Calculations on Fe2Mo (P63/mmc) (+1.5% biaxial strain in the (11-20) plane) with MS2 yield a net moment of 0.7 μB per atom.
With DFT (PBEsol), we obtain for Co3B (I-42m) a net moment of 0.8 μB per atom. When Co3B (Pnma) is measured, the saturation moment per atom is 0.84 μB (printed per 3d atom).
With HSE06+D3(BJ), we obtain for Zr3V2Se10 (C2/m) a net moment of 0.1 μB per atom.
Calculations on Fr2NiF5 (P4/mmm) (on the lattice of Fr2PdF5) with OFR2 yield a net moment of 0.1 μB per atom.
With DFT (r2SCAN), we obtain for SrMnP (P4/nmm) a net moment of 0.7 μB per atom.
With SOGGA11, we obtain for MnCoBi3 (Cmmm) (+1.8% shear, axes [001] and [010]) a net moment of 0.8 μB per atom.
Calculations on Fe4Ge (I4/m) (moments aligned ↑↑↓) with hybrid DFT (HSE06) yield a net moment of 0.7 μB per atom.
With DFT (LDA), we obtain for Cs2RuI6 (Fm-3m) (remark: doubtful: the smearing may have much effect on the result) a net moment of 0.2 μB per atom.
Calculations on MnNi5Ga4 (P4/mmm) (on the lattice of MnNi5Al4) with mBEEF yield a net moment of 0.5 μB per atom.
Calculations on Nd3GeN (Pm-3m) with DFT (r2SCAN) yield a net moment of 2.1 μB per atom.
With hybrid DFT (HSE06), we obtain for LaVO3 (C2/m) a net moment of 0.0 μB per atom.
Calculations on IrRhCoCu (P3m1) (noncollinear tetrahedral spin configuration) with DFT (PBEsol) yield a net moment of 0.0 μB per atom.
Calculations on Pb2ZnOsO6 (I4/m) with DFT (LDA) yield a net moment of 0.0 μB per atom.
Calculations on CrHfF6 (I4/mmm) (spins alternating (101) planes) with DFT (PBEsol) yield a net moment of 0.0 μB per atom.
Calculations on MnCoGe (P-62m) with DFT (PBEsol) yield a net moment of 1.3 μB per atom. Experimentally, MnCoGe (TiNiSi type, Pnma) has a saturation moment per atom of 1.29 μB.
Calculations on Mn5Pt (Cmmm) (+1.12% shear, axes [001] and [100]) with LDA (VWN) yield a net moment of 0.0 μB per atom.
Calculations on CuMoO4-III with HISS (remark: not the ground state) yield a net moment of 0.2 μB per atom.
Calculations on PuNi5 (P6/mmm) with DFT (r2SCAN) (remark: doubtful: the run may have ended in a false, metastable or unconverged electronic or spin state) yield a net moment of 1.1 μB per atom.
With DFT (PBEsol), we obtain for YbFeIn2 (Cmcm) a net moment of 0.5 μB per atom.
Calculations on MnAg5 (Cmmm) with hybrid DFT (HSE06) yield a net moment of 0.8 μB per atom.
Calculations on Fe6AlGe (P-6m2) (spins ferromagnetic) with hybrid DFT (HSE06) yield a net moment of 2.0 μB per atom.
Calculations on Na2TlFeO4 (P2/m) with MS-B86bl yield a net moment of 0.0 μB per atom.
With vdW-DF-cx, we obtain for Rh2Ni3 (I4/mmm) a net moment of 0.2 μB per atom.
Calculations on C32H22CuN8O4S4 (P1) (4 GPa) with rVV10+SOC (remark: doubtful) yield a net moment of 0.0 μB per atom.